Computed values

hydroxylated α-Al<sub>2</sub>O<sub>3</sub>(0001) slab bearing 15.3 bridging OH per square nanometer of surface, band of the bend of OH bonded to two Al (the 2nd highest in wavenumber of 3 such; 2 modes per cell) at the reacting site before the step O-H* + HfI4 → O-HfI3* + HI, 1.4 nm² supercell; rev-vdW-DF2 (remark: such values missed their lab check in r2SCAN+rVV10; less sure, as it couples to atoms that were held); ω<sub>harm</sub> (intensity-weighted mean): 790 cm⁻¹
SiMe3(OEt) adsorbed on Si(100)-(2×1), with one OH and one H on each dimer, and every OH on the same side of the row, 0.85 intact molecules per nm²; r²SCAN+rVV10; q<sub>ads</sub> (Bader, net): 0.05 e; ΔE<sub>vac</sub> on adsorption: -0.72 eV
polar Pca2_1 Hf<sub>0.5</sub>Zr<sub>0.5</sub>O<sub>2</sub>(001) slab between the Ti faces of two TiN(111) electrodes shorted together, 8 cation planes thick, ordered alloy, rock-salt TiN strained to fit the film, abrupt single-domain model, polarization counted from cubic fluorite, polarized from bottom to top, with one O vacancy between cation planes 3 and 4 from the bottom, on a site that is threefold in the bulk, one per 79 Å², neutral cell, planes counted from the interface that the polarization points away from; r²SCAN+rVV10 (remark: not checked against measurements; the film became distorted at an interface); mean QTAIM charge of the cations in cation plane 1: 2.19 e; mean QTAIM charge of the cations in cation plane 2: 2.66 e; mean QTAIM charge of the cations in cation plane 3: 2.54 e; mean QTAIM charge of the cations in cation plane 4: 2.60 e; mean QTAIM charge of the cations in cation plane 5: 2.67 e; mean QTAIM charge of the cations in cation plane 6: 2.64 e
amorphous In-Ga-Zn-O (In:Ga:Zn = 2:1:2), O atom (bonded to 1 In, 1 Ga and 1 Zn; 3.11 Å from the defect) at interstitial H (charge -1; as H on metal; nearest metals Zn at 1.6 Å, Zn at 1.7 Å, Ga at 2.8 Å, Zn at 3.3 Å and Ga at 3.3 Å); HSE06 on r²SCAN geometries (remark: such values missed their lab check; a learned potential made the glass; usually not the lowest form at this charge); ¹⁷O quadrupole coupling constant (C_Q): 5.90 MHz
reaction MoH2Cp2* → MoH2(Cp)* + (Cp)* on Si-terminated hexagonal MoSi2(10-11); r²SCAN+rVV10//rev-vdW-DF2 (remark: the same calculation in rev-vdW-DF2 missed its lab check; DFT didn't follow the whole path); activation energy from the adsorbed reactant: 1.24 eV; transition-state energy relative to the gas-phase reactant: -0.09 eV
4H-SiC (P63mc) with Al on 2.08% of the Si sites (1.0×10²¹ cm⁻³), periodic array of neutral dopants, site beside 4 C (hexagonal), at the undoped r2SCAN lattice, site symmetry 3m, no spin-orbit coupling; r2SCAN (remark: not checked against measurements; another form is close in energy, and other methods may prefer it); valence band maximum relative to the Fermi level in the undoped crystal with the same hole density and a uniform neutralising background: 0.162 eV
Ir_3/SiO<sub>2</sub>(101) (α-cristobalite, 2.4 OSiMe3 nm⁻², 2.4 OH nm⁻²), non-reacted adsorption configuration; rev-vdW-DF2 (remark: the same calculation in r2SCAN+rVV10 missed its lab check; may include a change of the surface itself; an atom lies within the surface; rests on an intact structure that is metastable against reacting with the surface); energy of the heaped or upright form less the flat-lying form: 0.21 eV
CH<sub>3</sub>CNCH<sub>2</sub>* → CH<sub>2</sub>CNCH<sub>2</sub>* + H* on Ni/Si-terminated NiSi(111); harmonic transition-state theory on RPBE//rev-vdW-DF2 (remark: the surface itself rearranges); log10(k<sub>rev</sub>/s⁻¹) at 300 °C, per site at unit coverages: 2.4
HCl on θ-TaN(0001) with a full NH layer in place of the next N layer, coverage 1.12 per nm², reacted: split into Cl (unbound) and H (on N), 1 Cl-H bond opened; vdW-DF2 (remark: not checked against measurements; an idealized termination; other products may be lower); reactive adsorption energy from the gas (negative if exothermic): -0.24 eV
gas-phase dissociative ionization e⁻ + Ta(O)H(OiPr)2 → TaH(OiPr)2 + O⁺ + 2 e⁻; r²SCAN-D4//ωB97X-D3(BJ) (remark: not checked against measurements; a ground state's spin is unsure); 0 K thermochemical threshold energy: 22.22 eV
organosilicate glass (SiCOH) with two methyl groups to three Si (modelled as Si27C18O45H54), reaction Si-CH3 + HF → Si-F + CH4 of one molecule with one Si-CH3 bond, at one 1.83 Å bond picked as typical, with the attacked Si bonded to 3 O and 1 C, and the leaving C to 3 H and 1 Si at angles of 108°, 111° and 113° to the bond; PBE0-D3(BJ) on r²SCAN+rVV10 geometries (remark: the same calculation in r2SCAN+rVV10 missed its lab check on reaction energies; the glass is a bond-switching model); reaction energy (relative to the gas-phase molecule and pristine glass, by-product in the gas phase, negative if exothermic): -1.45 eV
SiMe2(NMe2)2 adsorbed on bare α-MoO3(010), coverage 0.77 per nm², reacted: split into SiC5H15N2 (on Mo and O) and CH3O (with O from the surface, unbound), 1 Si-C bond opened; RPBE-D3//r²SCAN+rVV10 (remark: not checked against measurements; other products may be lower); reactive adsorption energy from the gas (negative if exothermic): -0.65 eV
homogeneous gas-phase protolytic reaction between MoO<sub>2</sub>Br<sub>2</sub> and HCOOH producing MoO<sub>2</sub>(HCOO)Br and HBr; ωB97X-D3(BJ); molar reaction entropy Δ<sub>r</sub>S at T = 298 K and p = 1 bar: -23.2 J/(mol K); ΔZPE of reaction: -11.9 kJ/mol
low-density a-InGaZnO<sub>4</sub> (ρ = 5.53 g/cm³), O atom (neighbours Zn at 2.04 Å (which has 5 O), Zn at 2.06 Å (4 O), In at 2.07 Å (5 O), In at 2.10 Å (5 O)), defect-free quenched configuration #3, spectral broadening 1 eV, measured ZnO peak used as the energy calibration standard; r²SCAN with half a core hole (remark: such values missed their lab check; a learned potential made the glass); O K-edge XANES onset energy at σ = 0.25 Mb: 531.65 eV; center of mass of the O K-edge XAS spectrum between 528 and 548 eV: 538.56 eV; energy position of peak 1 of 2 in the O K-edge X-ray absorption near-edge structure: 534.8 eV; photon energy of O K-edge absorption peak 2 of 2: 537.7 eV
(111)-oriented SrF<sub>2</sub> surface, reaction Sr(CH3)* + F* + Al(CH3)3(g) → Sr(CH3)2* + AlF(CH3)2(g) at a top Sr atom (originally bonded to 7 F), surface unit cell of 1.29 nm²; HSE06-D3(BJ)//r²SCAN+rVV10 (remark: not checked against measurements); ligand uptake energy (negative = exothermic): 1.03 eV
the gas-phase reaction In(NH2)3 → In(NH2)2 + NH2; ωB97M(2)//PBE0-D3(BJ) (remark: not checked against measurements); bond strength as the dissociation enthalpy at T = 298 K: 305.3 kJ/mol
CoSi2 in Fm-3m, Co on Si's site paired with one Si vacancy; RPBE + transition-state theory with r²SCAN vibrations (remark: the same calculation in r2SCAN missed its lab check on diffusion in compounds; its lowest form is 2 × Si vacancy plus Co interstitial; the vibrations may not be converged with the k-points; a lower path may exist); log10 of the defect diffusion coefficient in cm²/s at 300 °C: -17.2
amorphous In-Ga-Zn-O (In:Ga:Zn = 2:1:1), O atom (bonded to 2 In and 2 Zn; 3.47 Å from the defect) at an O vacancy holding one H (charge +1; as H on metal; the missing O was bonded to 2 Ga and 1 Zn; nearest metals Ga at 1.9 Å, Zn at 1.9 Å, Ga at 2.4 Å, Ga at 2.4 Å and Ga at 3.4 Å); r2SCAN (remark: such values missed their lab check; a learned potential made the glass; the sign means little, as η is near 1); ¹⁷O quadrupole coupling constant (C_Q): 1.20 MHz; η<sub>Q</sub>: 0.93
Ti(NH<sub>2</sub>)F<sub>2</sub>* → Ti(NH)F<sub>2</sub>* + H* on N/Ti-terminated TiN(100); harmonic transition-state theory on optB88-vdW//rev-vdW-DF2 (remark: the same calculation in rev-vdW-DF2 missed its lab check on barriers); log10 of the forward rate constant in s⁻¹ at 200 °C: 3.9; log10 of the forward rate constant in s⁻¹ at 300 °C: 5.4; log10 of the forward rate constant in s⁻¹ at 400 °C: 6.5; log10(k<sub>rev</sub>/s⁻¹) at 300 °C, per site at unit coverages: 6.9
reaction Ru(chd)(CO)3(g) → Ru(s) + chd(g) + 3 CO(g), chd: 1,3-cyclohexadiene; optB88-vdW//rev-vdW-DF2 (remark: this method missed its lab check, putting depositions too far uphill); reaction energy without zero-point or thermal corrections: 2.70 eV; Gibbs free energy change at 200 °C for gaseous reactants and products each at 1 bar: 0.39 eV; Gibbs free energy change at 300 °C for gaseous reactants and products each at 1 bar: -0.05 eV; Gibbs free energy change at 400 °C for gaseous reactants and products each at 1 bar: -0.48 eV
amorphous indium zinc oxide with an atomic In:Zn ratio of 1:3, In atom (bonded to 5 O; 2.20 Å from the defect) at an O vacancy (charge +2; the missing O was bonded to 2 In and 2 Zn; nearest metals In at 2.2 Å, Zn at 2.5 Å, Zn at 2.5 Å, In at 2.7 Å and In at 3.2 Å); r2SCAN (remark: such values missed their lab check, which had only other elements; a learned potential made the glass); ¹¹⁵In nuclear quadrupole coupling constant (C_Q): 262 MHz; η<sub>Q</sub>: 0.67
SiF<sub>2</sub>N(CH<sub>3</sub>)<sub>2</sub> dissociation into N(CH<sub>3</sub>)<sub>2</sub> and SiF<sub>2</sub> on the Si-terminated (011) surface of PtSi (lattice axes b < a < c); harmonic transition-state theory on RPBE//rev-vdW-DF2; log10 of the forward rate constant in s⁻¹ at 200 °C: 6.7; log10 of the forward rate constant in s⁻¹ at 300 °C: 7.8; log10 of the forward rate constant in s⁻¹ at 400 °C: 8.7; log10(k<sub>rev</sub>/s⁻¹) at 300 °C, per site at unit coverages: 5.3
TiN(111) with a monolayer of O occupying the next N sites and an H:O ratio of 1:3 in that layer, versus amorphous SiO<sub>2</sub> with 4.1 OH per nm², initial uptake of trimethylaluminium with no inhibitor, at 10 Pa precursor; transition-state theory on r²SCAN+rVV10 (no better than guessing on published processes) (remark: this method missed its lab check on sticking probabilities; first steps on ideal surfaces, not a film's selectivity; one patch of a glass that a learned potential made; the slab has a lower form; this approach missed its lab check on selectivity); decimal log of the ratio of uptake rates on oxidized TiN and on SiO<sub>2</sub> at 150 °C: 0.0; decimal log of the ratio of uptake rates on oxidized TiN and on SiO<sub>2</sub> at 250 °C: 0.0; decimal log of the ratio of uptake rates on oxidized TiN and on SiO<sub>2</sub> at 350 °C: 0.0
hydroxylated monoclinic HfO2(-111), with 2.3 terminal OH and 2.3 bridging OH per nm², surface Hf atom (bonded to 6 O, and to N of the adsorbate; 1.5 Å below the adsorbate-free surface's top heavy atom) beside the adsorbed product of the step O-Hf(NEt2)3* + H2O → O-Hf(NEt2)2(OH)* + HNEt2 (earlier: Hf(NEt2)4 binds at O-H and loses NEt2 as HNEt2), coverage 0.76 per nm²; PBEsol ΔSCF on r²SCAN+rVV10 geometries (remark: its lab check passed, but had no case like this; the product may have lower forms; less sure for a transition metal in a compound); XPS chemical shift of Hf 4f7/2 from the substrate component: 0.08 eV
clean (110)-oriented InP surface, surface P atom (bonded to 3 In, and to Si of the adsorbate; 0.3 Å below the adsorbate-free surface's top heavy atom) beside the adsorbed product of the step SiMe3(NMe2) → SiMe3* + NMe2*, adsorbate coverage of 0.68 per nm²; r²SCAN ΔSCF on r²SCAN+rVV10 geometries (remark: its lab check passed, but had no case like this; the product may have lower forms); P 2p3/2 binding energy (referenced to the vacuum level of the adsorbate-free surface, calibrated to one measured line): 133.57 eV; XPS chemical shift of P 2p3/2 from the substrate component: 0.25 eV; P 2p3/2 XPS shift due to initial-state effects, measured from the substrate's own peak: -0.04 eV; relaxation contribution to the P 2p3/2 chemical shift with respect to the substrate peak: 0.29 eV
freestanding (101)-oriented rutile GeO<sub>2</sub> (P42/mnm) film 6 cation layers thick, (2×1) surface cell of 46 Å², 2 HCl adsorbed per side; one-shot HSE06 on r²SCAN+rVV10 orbitals and geometries (remark: this method missed its lab check; sensitive to the arrangement of H; the k-mesh can miss a band edge); ionisation energy from the bulk band edge (mean of both faces): 8.93 eV
monoclinic P21/c Hf<sub>0.5</sub>Zr<sub>0.5</sub>O<sub>2</sub> doped with 6.25% Ge on the cation sites, epitaxial constraint: polar phase (001), biaxial strain +2%, orientation of lowest energy for this phase, 1 SQS, Hf<sub>15</sub>Zr<sub>15</sub>Ge<sub>2</sub>O<sub>64</sub>; HSE06 on r²SCAN+rVV10 geometries (remark: not checked against measurements); calculated E<sub>g</sub> (counting any defect levels): 5.3 eV
gaseous [GaHMe2]2; PBE0-D3(BJ); magnitude of the dipole moment: 0.01 D; E(HOMO): -7.63 eV; calculated H-L gap: 7.27 eV; zero point energy: 419.3 kJ/mol; absolute entropy at 298 K (standard state): 460 J/(mol K); harmonic frequency of the mode with the highest IR intensity: 1307 cm⁻¹
gas-phase dissociative electron attachment e⁻ + Ti(OEt)3 → Ti(OEt)2 + OEt⁻; r²SCAN-D4//ωB97X-D3(BJ) (remark: not checked against measurements); 0 K thermochemical threshold energy: 3.05 eV
amorphous SiOₓ with x = 1.75 (modelled as Si40O70), reaction Si-Si + H2O → Si-OH + H-Si of one molecule with one Si-Si bond, at one 2.29 Å bond picked for a low transition state and as typical, with the attacked Si bonded to 3 O and 1 Si, and the leaving Si to 3 O and 1 Si at angles of 100°, 109° and 120° to the bond; PBE0-D3(BJ) on r²SCAN+rVV10 geometries (remark: barely checked against measurements; the glass is a bond-switching model; other bonds change too; probably about 0.2 eV too low, to judge by coupled cluster on molecules); transition-state energy relative to the gas-phase molecule and pristine glass: 1.88 eV; E<sub>a</sub> (from the molecule's lowest state next to the bond): 1.58 eV
intermediate local minimum on the PES of the gas-phase insertion Ti(CH<sub>3</sub>)Cl<sub>3</sub> + SiH<sub>2</sub> → Ti(SiH<sub>2</sub>Cl)(CH<sub>3</sub>)Cl<sub>2</sub>, on the singlet surface, new bonds made with the old ones still present; ωB97X-D3(BJ); entropy relative to the separated reactants at 298 K and 1 bar: -154.7 J/(mol K); sum of Hirshfeld atomic charges Σq over the fragment from reactant 1: -0.13 e
wurtzite gallium nitride, Ru<sub>i</sub> migration, path: the lowest for long-range travel within one plane, charge +2; HSE06 (remark: a change of spin could lower the barrier; not checked against measurements); lowest principal value of the migration dipole tensor, P<sub>saddle</sub> − ⟨P<sub>ground</sub>⟩ with the ground state averaged over its orientations (positive when it dilates the lattice): 3.1 eV; intermediate principal value of the saddle-point elastic dipole tensor relative to the orientation-averaged ground state (positive = expansive): 9.6 eV; maximum eigenvalue of the elastic dipole difference P<sub>saddle</sub> − ⟨P<sub>gs</sub>⟩, with ⟨ ⟩ the average over orientations (positive = expansive): 18.9 eV